DFT results

Q: What does LAK on r2SCAN geometries give for an O atom (bonded to 1 In, 1 Ga and 1 Zn; 3.61 Å from the defect) at an O vacancy (charge +2; the missing O was bonded to 2 In, 1 Ga and 1 Zn; nearest metals In at 2.1 Å, Ga at 2.2 Å, Zn at 2.5 Å, Zn at 3.6 Å and In at 3.6 Å) in amorphous InGaZnO_x (In/Ga/Zn molar ratio 1/3/2) (remark: such values missed their lab check; a learned potential made the glass)?
A: The C_Q(¹⁷O) is 4.13 MHz.

Task: estimate the rev-vdW-DF2 result for AlF/Rh(211) (simulation cell of 1.07 nm² in the surface plane) (remark: lies above a mixture of thinner and denser layers in rev-vdW-DF2).
Answer: work function for an areal density of 9.4 adsorbates per nm² 4.71 eV, average net Bader charge on each adsorbate at 9.4 nm^-2 1.11 e, work function for an areal density of 12.2 adsorbates per nm² 4.88 eV, average net Bader charge on each adsorbate at 12.2 nm^-2 1.16 e, work function for an areal density of 13.1 adsorbates per nm² 4.85 eV and average net Bader charge on each adsorbate at 13.1 nm^-2 1.18 e

Q: What does r2SCAN on r2SCAN+rVV10 geometries give for a surface Ru atom (bonded to 6 Al and 4 Ru, and to Xe of the adsorbate; level with the adsorbate-free surface's top heavy atom) beside reacted XeF2 (split into Xe (on Ru), F (on Al) and F (on Al and Ru)) on bare RuAl(110) (coverage 1.00 per nm²) (remark: other products may be lower)?
A: The ground-state QTAIM charge of Ru is -1.77 e and the Bader charge on core-ionised Ru, counting the hole's positive charge is -1.61 e.

Q: What does r2SCAN + Boltzmann transport with a constant mean free path give for half-Heusler BiMgNi (r2SCAN-relaxed structure) (remark: not checked against measurements)?
A: The orbital contribution to the transverse MR ratio (3-axis avg., B·λ = 100 T·nm) is 0.85 %, the orbital contribution to the transverse MR ratio (3-axis avg., B·λ = 1000 T·nm) is 21 %, the three-axis-averaged longitudinal orbital magnetoresistance at Bλ = 100 T·nm is 1.1 % and the three-axis-averaged longitudinal orbital magnetoresistance at Bλ = 1000 T·nm is 20 %.

Q: What does HSE06 on r2SCAN geometries give for a Ga atom (bonded to 4 O; 3.19 Å from the defect) at an O vacancy holding one H (charge -1; as H on metal; the missing O was bonded to 3 In and 1 Zn; nearest metals Zn at 1.6 Å, In at 1.9 Å, In at 2.4 Å, In at 2.4 Å and Ga at 3.5 Å) in amorphous InGaZnO4 (remark: such values missed their lab check; a learned potential made the glass; metals trap two of the electrons, and in HSE06 such forms are almost never as stable as charge +1)?
A: The ⁷¹Ga quadrupole coupling C_Q (eQV_zz/h) is -14.4 MHz.

Q: What does DFT (r2SCAN) give for a La-for-Ti substitution (La_Ti) in anatase (O2Ti)?
A: The Q_Bader(La), q = +3 is 2.21 e and the Q_Bader(La), q = -1 is 2.13 e.

Task: estimate the ωB97X-D3(BJ) result for the gas-phase reaction HN(CH3)2 + cyclo[CH2SiH2CH2SiH2] → CH3N(CH3)SiH2CH2SiH2CH3 (second reactant: a molecular model of a carbosilane ring of two Si; surface modeled: a low-k organosilicate).
Answer: Si Hirshfeld charge (reaction site, product) 0.35 e

Task: estimate the r2SCAN+rVV10 result for a substrate-free HfO2 film 6 cation layers thick, cut parallel to the (001) plane of the tetragonal P42/nmc crystal (reference cell for hkl: 3.6 × 3.6 × 5.2 Å, adsorbate loading per face: 1 NH3 per 25 Å²) (remark: not checked against measurements).
Answer: total energy of the corresponding bulk phase relative to the bulk m-phase (P21/c) 127.8 meV per cation

Task: estimate the scalar-relativistic MP2 result for a pair of neutral Y and Cs atoms in vacuum (lowest state identified, atoms colliding head-on, vs. initial relative kinetic energy) (remark: not checked against measurements).
Answer: r_min(E = 10 eV) 1.973 angstrom, r_min(E = 30 eV) 1.643 angstrom, r_min(E = 100 eV) 1.289 angstrom, r_min(E = 300 eV) 0.982 angstrom, r_min(E = 1000 eV) 0.708 angstrom and r_min(E = 3000 eV) 0.503 angstrom

Q: What does DFT (PBEsol) give for Mn substituting for Al at the Σ5 (310)[001] symmetric tilt grain boundary in CsCl-type NiAl (1.29 solute atoms per nm²)?
A: The Mn solute magnetic moment is 3.55 μ_B.

Task: estimate the hybrid DFT (HSE06) result for a vacancy–H defect pair (V_O–H_i) in hexagonal La2O3 [P-3m1] (charge -2, spin 3/2, on the O site with 4 La at a mean 2.39 Å, about C3v symmetry, nucleus: La with 6 O at 2.41 to 2.78 Å, with the most spin) (remark: hardly checked against measurements for such a metal; the ground state is unsure; the orbital term is left out, and may be large; the isotropic part lacks core polarization).
Answer: smallest-magnitude principal value of the ¹³⁹La hyperfine tensor 165 MHz, middle eigenvalue of the ¹³⁹La hyperfine interaction tensor (ordered by absolute value) 165 MHz and largest-magnitude principal value of the HFC tensor A(¹³⁹La) 178 MHz

Q: What does DFT (r2SCAN) give for Mg and Sn co-doped wurtzite AlN (4.17% and 4.17% of cation sites, respectively) (stress-free, single Al44Mg2Sn2N48 special quasirandom structure, collective polarization reversal through the hexagonal-BN-like intermediate) (remark: not checked against measurements)?
A: The ferroelectric switching barrier is 236.2 meV per formula unit, the relative energy of the reversed state (initial state = 0, dopants not redistributed) is 2.1 meV per formula unit and the Ps = ΔP/2 along the c axis is 132.5 μC/cm2.

Q: What does DFT (r2SCAN) give for a Si-for-Zr substitution (Si_Zr) in ordered Hf0.5Zr0.5O2 [Cmmm] (remark: this charge state isn't settled)?
A: The shortest Si–O bond length, q = -1 is 1.83 angstrom and the silicon displacement from the lattice site in the -1 charge state is 0.04 angstrom.

Q: What does harmonic transition-state theory on rev-vdW-DF2 give for the reaction SiH4* → SiH3* + H* on Ni/Si-terminated NiSi(111) precovered with 1.3 (Cp) per nm² (simulation cell of 1.54 nm² in the surface plane) (remark: this method missed its lab check on clean surfaces' barriers; an adsorbed state may be short-lived; the barrier may be too low, as DFT didn't follow the whole path)?
A: The log10 kf(200 °C) in s⁻¹ is 10.3, the log10 kf(300 °C) in s⁻¹ is 10.3 and the log10 kf(400 °C) in s⁻¹ is 10.3.

Q: What does r2SCAN-D4//ωB97X-D3(BJ) give for the gas-phase dissociative electron attachment e⁻ + Ir(CO)(CNMe) → Ir(CO)⁻ + CNMe (CNMe: methyl isocyanide) (remark: not checked against measurements; includes a large, rough spin-orbit shift)?
A: The thermochemical threshold at 0 K is 1.23 eV.

Q: What does rev-vdW-DF2//r2SCAN+rVV10 give for the reaction MoCp2H2 → MoH(C5H5)2* + H* (MoCp2H2 = bis(cyclopentadienyl)dihydridomolybdenum) at a full inhibitor layer of aniline (bound by aniline → C6H6N* + ½ H2; 2.0 per nm²) on bare W(110) (1.48 nm² cell) (remark: not checked against measurements; a spectator ligand has slipped on or left its metal; from a constrained structure, not a true saddle)?
A: The transition-state energy referenced to the reactants at infinite separation is 0.23 eV, the activation energy Ea referenced to the adsorbed state is 1.32 eV and the ΔETS, inhibited minus uninhibited surface, each at its best site is 4.71 eV.

Task: estimate the DFT (r2SCAN) result for an O atom (bonded to 1 Ga and 2 Zn; to 1 In, 1 Ga and 2 Zn without the defect; 2.44 Å from the defect) at an O vacancy (charge +2; the missing O was bonded to 4 Zn; nearest metals Zn at 2.0 Å, Zn at 2.1 Å, Zn at 2.2 Å, Zn at 2.8 Å and Zn at 3.3 Å) in amorphous In-Ga-Zn oxide (In:Ga:Zn = 1:1:4) (remark: not checked against measurements; a learned potential made the glass; without the cell's charged background, about 0.2 eV higher per unit of positive charge; with the core hole its sign may differ).
Answer: O 1s binding energy shift without final-state effects, relative to the O average in the defect-free film 0.34 eV and initial-state O 1s core-level shift (CLS) from the same atom's binding energy in the pristine structure 0.18 eV

Task: estimate the DD-RSH-CAM result for H at a substitutional site (H_C) in cubic diamond (C).
Answer: shortest H–C bond length, q = -2 1.11 angstrom and hydrogen displacement from the lattice site in the -2 charge state 0.55 angstrom

Q: What does r2SCAN-D4//PBE0-D3(BJ) give for the gas-phase reaction Zr(OtBu)4 + H2O → Zr(OH)(OtBu)3 + tBuOH (remark: not checked against measurements)?
A: The ΔH(298 K) of reaction is 15.0 kJ mol⁻¹.

Task: estimate the HISS result for V_N near the Si3N4/GaN interface on the polar faces of GaN (interface 1, GaN (0001) (Ga face)/amorphous Si3N4, d = 5.1 Å into the Si3N4, site bonded to 3 Si atoms) (remark: one site in one model; includes a wider rearrangement of the stack; the same calculation in HSE06 missed its lab check).
Answer: (+1/0) charge transition level above the VBM of GaN 2.77 eV and (0/-1) charge transition level above the VBM of GaN 3.38 eV

Q: What does scalar-relativistic PBE0 give for a pair of neutral N and Ba atoms in vacuum (lowest-lying state found, measured from the free-atom dissociation limit) (remark: not checked against measurements)?
A: The interaction energy at a separation of 0.5 Å is 783.0 eV, the interaction energy at a separation of 0.6 Å is 447.3 eV, the interaction energy at a separation of 0.7 Å is 272.2 eV, the interaction energy at a separation of 0.8 Å is 171.3 eV, the interaction energy at a separation of 0.9 Å is 106.8 eV and the interaction energy at a separation of 1 Å is 64.74 eV.

Task: estimate the a collision-limit estimate on ωB97M(2)//PBE0-D3(BJ) result for the gas-phase reaction AlMe2(NEt2) → AlMe2 + NEt2 (remark: not checked against measurements).
Answer: log10 of the upper limit to the high-pressure-limit rate constant (s⁻¹) at 200 °C -24.4, log10 of the upper limit to the high-pressure-limit rate constant (s⁻¹) at 300 °C -16.8 and log10 of the upper limit to the high-pressure-limit rate constant (s⁻¹) at 400 °C -11.4

Task: estimate the DFT (PBEsol) result for C on O's site in a stack of monoclinic HfO2(001) between TaN(001) electrodes (2.2 Å from the electrode's outer plane at interface 1, at a site bonded to 2 Hf + 1 Ta, 7.5×10¹³ per cm²) (remark: one site in one model).
Answer: defect-induced gain in Bader electrons of the electrode -0.55 and qB(C), the net Bader charge -1.77 e

Q: What does transition-state theory on r2SCAN+rVV10 give for the reaction Ru(EtCp)2 → C14H17Ru* + H* (by C-H scission; Ru(EtCp)2 = bis(ethylcyclopentadienyl)ruthenium) at a full inhibitor layer of butylphosphonic acid (bound by BuPO3H2 → PC4H10O3* + ½ H2; 5.9 per nm²), less one molecule per cell, on bare Mo(110) (1.54 nm² cell, gas at 10 Pa) (remark: not checked against measurements; a structure isn't fully relaxed; from a constrained structure, not a true saddle; the reference layer relaxed to a lower form; with estimated vibrations)?
A: The Arrhenius activation energy of the reaction from the adsorbed state at 250 °C is 3.93 eV, the log10 of the prefactor of the reaction from the adsorbed state in s⁻¹ at 250 °C is 12.9, the log k (base 10, k in s⁻¹) for the surface reaction from the adsorbed state at 250 °C is -25.0 and the log10 of the reaction probability at 250 °C is -37.9.

Q: What does transition-state theory on optB88-vdW//r2SCAN+rVV10 (no better than guessing on published processes) give for the initial uptake of MoO2Cl2 after the inhibitor butanethiol (100 Pa; a layer with a one-molecule gap in each cell wherever it stays) on pristine TiC(100) against an amorphous HfO2 surface carrying 6.7 OH groups per nm² (10 Pa precursor partial pressure) (remark: r2SCAN+rVV10 missed its lab check on sticking probabilities; first steps on ideal surfaces, not a film's selectivity; one patch of a glass that a learned potential made; this approach missed its lab check on selectivity)?
A: The base-10 logarithm of the TiC(100)-to-HfO2 uptake rate ratio at 250 °C is 0.1.

Q: What does LAK on r2SCAN geometries give for crystalline silicon (Fd-3m) with 3.9×10²⁰ cm⁻³ of boron impurities occupying 0.781% of the lattice sites (non-SOC calculation, ordered array of neutral impurities, host at its undoped r2SCAN lattice constants) (remark: not checked against measurements)?
A: The energy shift of the top of the valence band on doping, with the cores of the host atoms lined up is 0.048 eV, the Bloch spectral weight of the VB edge is 99 %, the atom-projected weight of B at the valence band edge EV is 1.4 %, the shift of the conduction band minimum on doping, referenced to the host atomic cores is 0.037 eV, the Bloch character retained by the conduction band edge is 100 % and the projection of the CBM state onto B is 0.3 %.

Q: What does ωB97M-V//ωB97X-D3(BJ) give for the gas-phase dissociative ionization e⁻ + PHF → PF + H⁺ + 2 e⁻ (remark: not checked against measurements)?
A: The thermochemical threshold at 0 K is 16.57 eV.

Q: What does r2SCAN + Boltzmann transport with a constant relaxation time give for C15 TaV2 [Fd-3m] (r2SCAN-relaxed structure) (remark: this method missed its lab check on Hall coefficients for a constant mean free path)?
A: The ordinary Hall effect (OHE) coefficient at 295 K (weak field, negative for electrons) is 3.09 ×10⁻¹⁰ m³/C.

Q: What does transition-state theory on HSE06-D3(BJ)//r2SCAN+rVV10 give for the reaction SiH3CH3(g) → SiH2CH3* + H* (dissociative adsorption) at the two atoms of one dimer (bare Si and bare Si) on clean Si(001)-2×1, with one As atom just under the site (2.36 nm² cell) (remark: r2SCAN+rVV10 missed its lab check on barriers; its electronic state is in doubt)?
A: The log10(k/s⁻¹) from the adsorbed state at 800 °C is 10.1 and the log10(k/s⁻¹) from the adsorbed state at 1000 °C is 10.5.

Task: estimate the B2GP-PLYP-D3(BJ)//ωB97X-D3(BJ) result for the reaction BF3(OH2)(g) + e⁻ → BF3⁻(g) + H2O(g) (remark: not checked against measurements).
Answer: thermochemical threshold at 0 K 0.87 eV

Task: estimate the transition-state theory on ωB97M-V//PBE0-D3(BJ) result for the gas-phase reaction W(NtBu)2(NMe2)2 + NH3 → W(NtBu)2(NH2)(NMe2) + HNMe2 (remark: not checked against measurements; the barrier from the reactants' complex may be much higher).
Answer: log10 k_eff (s⁻¹) per molecule at 100 Pa co-reactant pressure and 200 °C -4.6, log10 k_eff (s⁻¹) per molecule at 100 Pa co-reactant pressure and 300 °C -3.5 and log10 k_eff (s⁻¹) per molecule at 100 Pa co-reactant pressure and 400 °C -2.7

Task: estimate the transition-state theory on optB88-vdW//r2SCAN+rVV10 result for the reaction [CH3O]* + Hf(NMe2)4 → NMe2* + [CH3O]Hf(NMe2)3 (Hf(NMe2)4 = tetrakis(dimethylamido)hafnium) at a full inhibitor layer of trimethoxy(propyl)silane (bound by Si(nPr)(OMe)3 → SiC5H13O2* + CH3O*; 1.7 per nm²) on bare TiN(100) (1.78 nm² cell, gas at 10 Pa) (remark: not checked against measurements; other bonds change too; the separated products may be too high; with estimated vibrations).
Answer: −kB d ln k_des/d(1/T) of the gaseous product at 250 °C 1.32 eV and log10 k_des (k_des in s⁻¹) for the gaseous product at 250 °C 9.9